formula, case, functional, remark, mole fraction (at the temperature where the vapor pressure is 1 Torr)
gaseous SnF2 in the saturated vapor over solid Sn2F4, "molecules joined by long bonds, space group C2/c, 4 formula units per primitive cell", rev-vdW-DF2, this method missed its lab check on differences between like compounds; melting and decomposition are ignored; this functional's sublimation energies depend on the pseudopotentials, 0.47
gaseous MoCl4O in the saturated vapor over solid Mo2O2Cl8, "molecular crystal, space group P-1, 1 formula unit per primitive cell", r²SCAN+rVV10//rev-vdW-DF2, the same calculation in rev-vdW-DF2 missed its lab check on differences between like compounds; melting and decomposition are ignored, 1
gaseous GaCl2H in the saturated vapor over solid Ga2Cl4H2, "molecular crystal, space group C2/c, 2 formula units per primitive cell", r²SCAN-D4//rev-vdW-DF2, the same calculation in rev-vdW-DF2 missed its lab check on differences between like compounds; melting and decomposition are ignored; a very soft mode may overstate the entropy and pressure, 0.00041
gaseous La2(C4H14NSi2)6 in the saturated vapor over solid La2(C4H14NSi2)6 (C4H14NSi2 has SMILES C[SiH](C)[N-][SiH](C)C), "molecular crystal, space group P-1, 2 formula units per primitive cell", r²SCAN+rVV10//rev-vdW-DF2, the same calculation in rev-vdW-DF2 missed its lab check on differences between like compounds; melting and decomposition are ignored, 6.6e-06
gaseous Ga2(C2H4S2)2(Me)2 in the saturated vapor over solid Ga2(C2H4S2)2(Me)2 (C2H4S2 has SMILES [S-]CC[S-]), "molecular crystal, space group P-1, 1 formula unit per primitive cell", PBE0-D4//rev-vdW-DF2, "the same calculation in rev-vdW-DF2 missed its lab check on differences between like compounds; melting and decomposition are ignored; this method overstates metal-organics' vapor pressures, on average over tenfold; a free molecule has an imaginary mode", 0.91
gaseous Al2(C4H7O3)2(Me)4 in the saturated vapor over solid Al2(C4H7O3)2(Me)4 (C4H7O3 has SMILES COC(=O)C(C)[O-]), "molecular crystal, space group P21/c, 2 formula units per primitive cell, hypothetical packing copied from the Ga analogue", rev-vdW-DF2, "this method missed its lab check on differences between like compounds; melting and decomposition are ignored; this method overstates metal-organics' vapor pressures, on average over tenfold; this functional's sublimation energies depend on the pseudopotentials", 0.93
gaseous TaBr5 in the saturated vapor over solid Ta2Br10, "molecular crystal, space group C2/m, 3 formula units per primitive cell", r²SCAN-D4//rev-vdW-DF2, the same calculation in rev-vdW-DF2 missed its lab check on differences between like compounds; melting and decomposition are ignored, 1
gaseous ZrC17H34O6 in the saturated vapor over solid Zr2(C8H13O3)2(OiPr)6 (C8H13O3 has SMILES CC([O-])=CC(=O)OC(C)(C)C), "molecular crystal, space group P-1, 2 formula units per primitive cell", rev-vdW-DF2, "this method missed its lab check on differences between like compounds; melting and decomposition are ignored; this method overstates metal-organics' vapor pressures, on average over tenfold; a very soft mode may overstate the entropy and pressure; this functional's sublimation energies depend on the pseudopotentials", 0.76
gaseous Zn2(C7H16NO)2(Et)2 in the saturated vapor over solid Zn2(C7H16NO)2(Et)2 (C7H16NO has SMILES CN(C)CCC(C)(C)[O-]), "molecular crystal, space group P21/c, 2 formula units per primitive cell", rev-vdW-DF2, "this method missed its lab check on differences between like compounds; melting and decomposition are ignored; this method overstates metal-organics' vapor pressures, on average over tenfold; this functional's sublimation energies depend on the pseudopotentials", 1
gaseous Mo2Cl10 in the saturated vapor over solid Mo2Cl10, "molecular crystal, space group Pnma, 4 formula units per primitive cell", r²SCAN+rVV10//rev-vdW-DF2, the same calculation in rev-vdW-DF2 missed its lab check on differences between like compounds; melting and decomposition are ignored; the crystal's vibrations may need more k-points; the crystal's electronic state is unsure, 8.1e-05
gaseous Al2(C6H12NO)2(Me)4 in the saturated vapor over solid Al2(C6H12NO)2(Me)4 (C6H12NO has SMILES CC([O-])=NC(C)(C)C), "molecular crystal, space group C2", r²SCAN-D4//rev-vdW-DF2, "the same calculation in rev-vdW-DF2 missed its lab check on differences between like compounds; melting and decomposition are ignored; this method overstates metal-organics' vapor pressures, on average over tenfold", 0.044
gaseous TaI5 in the saturated vapor over solid Ta2I10, "molecular crystal, space group P-1, 1 formula unit per primitive cell, hypothetical packing copied from the Nb analogue", rev-vdW-DF2, this method missed its lab check on differences between like compounds; melting and decomposition are ignored; the crystal's vibrations may need more k-points; this functional's sublimation energies depend on the pseudopotentials, 1
gaseous IrF5 in the saturated vapor over solid Ir4F20, "molecular crystal, space group P21/c, 2 formula units per primitive cell, hypothetical packing copied from the Rh analogue", PBE0-D4//rev-vdW-DF2, the same calculation in rev-vdW-DF2 missed its lab check on differences between like compounds; melting and decomposition are ignored; the crystal's vibrations may need more k-points, 1.7e-14
gaseous MoC4F6O4 in the saturated vapor over solid Mo2(O2CCF3)4, "molecular crystal, space group P-1, 1 formula unit per primitive cell", r²SCAN+rVV10//rev-vdW-DF2, the same calculation in rev-vdW-DF2 missed its lab check on differences between like compounds; melting and decomposition are ignored; a very soft mode may overstate the entropy and pressure, 1.2e-21
gaseous Be2B4H16 in the saturated vapor over solid Be(BH4)2, "chain structure, space group I41cd, 8 formula units per primitive cell", r²SCAN-D4//rev-vdW-DF2, the same calculation in rev-vdW-DF2 missed its lab check on differences between like compounds; melting and decomposition are ignored, 0.00051
gaseous Ta2Cl10 in the saturated vapor over solid Ta2Cl10, "molecular crystal, space group C2/m, 3 formula units per primitive cell", r²SCAN+rVV10//rev-vdW-DF2, the same calculation in rev-vdW-DF2 missed its lab check on differences between like compounds; melting and decomposition are ignored, 0.00033
gaseous AlCl3 in the saturated vapor over solid AlCl3, "layered structure, space group C2/m, 2 formula units per primitive cell", r²SCAN-D4//rev-vdW-DF2, the same calculation in rev-vdW-DF2 missed its lab check on differences between like compounds; melting and decomposition are ignored, 0.00011
gaseous GaC6H16NO in the saturated vapor over solid Ga2(dmae)2(Me)4, "molecular crystal, space group Pna21, hypothetical packing copied from the In analogue", r²SCAN+rVV10//rev-vdW-DF2, the same calculation in rev-vdW-DF2 missed its lab check on differences between like compounds; melting and decomposition are ignored, 0.14
gaseous AlC2H8N in the saturated vapor over solid Al3(NMe2)3H6, "molecular crystal, space group P21/c, 4 formula units per primitive cell", PBE0-D4//rev-vdW-DF2, "the same calculation in rev-vdW-DF2 missed its lab check on differences between like compounds; melting and decomposition are ignored; this method overstates metal-organics' vapor pressures, on average over tenfold", 8.6e-10
gaseous Zn2(C6H14NO)2(Et)2 in the saturated vapor over solid Zn2(C6H14NO)2(Et)2 (C6H14NO has SMILES CC([O-])CCN(C)C), "molecular crystal, space group P-1, 2 formula units per primitive cell", r²SCAN+rVV10//rev-vdW-DF2, "the same calculation in rev-vdW-DF2 missed its lab check on differences between like compounds; melting and decomposition are ignored; the volume may be wrong, to judge by measurements", 1
gaseous ZrC20H40O5 in the saturated vapor over solid Zr2(thd)2(OiPr)6, "molecular crystal, space group P-1, 1 formula unit per primitive cell, an ordered model of a disordered crystal", PBE0-D4//rev-vdW-DF2, "the same calculation in rev-vdW-DF2 missed its lab check on differences between like compounds; melting and decomposition are ignored; this method overstates metal-organics' vapor pressures, on average over tenfold; a very soft mode may overstate the entropy and pressure", 0.56
gaseous CdC10H20N2S4 in the saturated vapor over solid Cd2(S2CNEt2)4, "molecular crystal, space group P21/c, 2 formula units per primitive cell", PBE0-D4//rev-vdW-DF2, "the same calculation in rev-vdW-DF2 missed its lab check on differences between like compounds; melting and decomposition are ignored; this method overstates metal-organics' vapor pressures, on average over tenfold", 1
gaseous In2Br6 in the saturated vapor over solid InBr3, "layered structure, space group C2/m, 2 formula units per primitive cell", PBE0-D4//rev-vdW-DF2, "the same calculation in rev-vdW-DF2 missed its lab check on differences between like compounds; melting and decomposition are ignored; the volume may be wrong, to judge by measurements", 0.36
gaseous Al2(C5H10N)2H4 in the saturated vapor over solid Al2(C5H10N)2H4 (C5H10N has SMILES C1CC[N-]CC1), "molecular crystal, space group P21/c, 2 formula units per primitive cell", rev-vdW-DF2, "this method missed its lab check on differences between like compounds; melting and decomposition are ignored; this method overstates metal-organics' vapor pressures, on average over tenfold; a very soft mode may overstate the entropy and pressure; this functional's sublimation energies depend on the pseudopotentials", 1
gaseous Al2(NHtBu)2Cl4 in the saturated vapor over solid Al2(NHtBu)2Cl4, "molecular crystal, space group P21/c, 2 formula units per primitive cell, hypothetical packing copied from the Ga analogue", PBE0-D4//rev-vdW-DF2, "the same calculation in rev-vdW-DF2 missed its lab check on differences between like compounds; melting and decomposition are ignored; this method overstates metal-organics' vapor pressures, on average over tenfold; a very soft mode may overstate the entropy and pressure", 1
gaseous Cu2(C9H19N2O)2 in the saturated vapor over solid Cu2(C9H19N2O)2 (C9H19N2O has SMILES CCOC(=NC(C)C)[N-]C(C)C), "molecular crystal, space group P21/c, 2 formula units per primitive cell", r²SCAN+rVV10//rev-vdW-DF2, the same calculation in rev-vdW-DF2 missed its lab check on differences between like compounds; melting and decomposition are ignored; a very soft mode may overstate the entropy and pressure, 1
gaseous Al2(C2H6NO)2(Et)4 in the saturated vapor over solid Al2(C2H6NO)2(Et)4 (C2H6NO has SMILES NCC[O-]), "molecular crystal, space group P21/c, 2 formula units per primitive cell", r²SCAN-D4//rev-vdW-DF2, "the same calculation in rev-vdW-DF2 missed its lab check on differences between like compounds; melting and decomposition are ignored; this method overstates metal-organics' vapor pressures, on average over tenfold", 0.99
gaseous Hf2(C6H18N4Si)2(NMe2)4 in the saturated vapor over solid Hf2(C6H18N4Si)2(NMe2)4 (C6H18N4Si has SMILES CN(C)[Si]([N-2])(N(C)C)N(C)C), "molecular crystal, space group P21/c, 2 formula units per primitive cell", r²SCAN+rVV10//rev-vdW-DF2, the same calculation in rev-vdW-DF2 missed its lab check on differences between like compounds; melting and decomposition are ignored, 1
gaseous Zn2(S2CNEt2)4 in the saturated vapor over solid Zn2(S2CNEt2)4, "molecular crystal, space group P21/c, 2 formula units per primitive cell", r²SCAN+rVV10//rev-vdW-DF2, the same calculation in rev-vdW-DF2 missed its lab check on differences between like compounds; melting and decomposition are ignored, 3.4e-06
gaseous Ga2(mmp)2Cl4 in the saturated vapor over solid Ga2(mmp)2Cl4, "molecular crystal, space group P21/c, 2 formula units per primitive cell", r²SCAN+rVV10//rev-vdW-DF2, the same calculation in rev-vdW-DF2 missed its lab check on differences between like compounds; melting and decomposition are ignored, 0.99
gaseous GaC3Cl2H9OSi in the saturated vapor over solid Ga2(OSiMe3)2Cl4, "molecular crystal, space group P21/c, 2 formula units per primitive cell, hypothetical packing copied from the Al analogue", r²SCAN-D4//rev-vdW-DF2, "the same calculation in rev-vdW-DF2 missed its lab check on differences between like compounds; melting and decomposition are ignored; this method overstates metal-organics' vapor pressures, on average over tenfold", 3.5e-13
gaseous Cu2(C7H12N3)2 in the saturated vapor over solid Cu2(C7H12N3)2 (C7H12N3 has SMILES C1CN=C2[N-]CCCN2C1), "molecular crystal, space group P21/c, 2 formula units per primitive cell", r²SCAN-D4//rev-vdW-DF2, "the same calculation in rev-vdW-DF2 missed its lab check on differences between like compounds; melting and decomposition are ignored; this method overstates metal-organics' vapor pressures, on average over tenfold; a very soft mode may overstate the entropy and pressure", 1